rhombohedral SnCd₄Se₂Te₃ (space group R-3m, #166), on the lattice of Pb4SnSe2Te3 by r²SCAN → ⟨dNN⟩ 3.156 Å, average distance from the Cd site to its 6 nearest neighbors 3.179 Å
orthorhombic Al₄ScN₅ (space group Immm, #71), -3.6% biaxial strain in the (001) plane, other dimensions held by r²SCAN → ⟨dNN⟩ 1.978 Å, d_min(Al–first shell) 1.950 Å, longest Al–neighbour distance in the first coordination sphere 2.068 Å
tetragonal Al₂MnTa (space group P4/mmm, #123), on the lattice of VMnAl2 by GGA-PBEsol → ⟨dNN⟩ 2.550 Å, average distance from the Ta site to its 12 nearest neighbors 2.767 Å
tetragonal AlGaPd₂Co₂Ti₂ (space group P-4m2, #115), on the lattice of Mn2Co2Pd2GaAl by r²SCAN → ⟨dNN⟩ 2.575 Å, average distance from the Ti site to its 8 nearest neighbors 2.580 Å
rhombohedral WLi₆O₆ (space group R-3, #148), on the lattice of Li6UO6 by GGA-PBEsol → ⟨dNN⟩ 1.980 Å, average distance from the W site to its 6 nearest neighbors 1.955 Å
Na4Cd4P2BiSb (space group Pm), +1.12% shear strain between [100] and [010] by GGA-PBEsol → ⟨dNN⟩ 2.784 Å, d_min(Bi–first shell) 2.948 Å, longest Bi–neighbour distance in the first coordination sphere 3.037 Å
SrPbMo2O8 (space group I-4), +1.6% uniaxial strain along [001], other dimensions held by HSE06 → ⟨dNN⟩ 1.912 Å, d_min(Pb–first shell) 2.657 Å, longest Pb–neighbour distance in the first coordination sphere 2.662 Å
anti-CdI2-type Ti₂O, +6.75% shear strain between [0001] and [1-100] by r²SCAN → ⟨dNN⟩ 2.122 Å, d_min(Ti–first shell) 2.122 Å, longest Ti–neighbour distance in the first coordination sphere 2.184 Å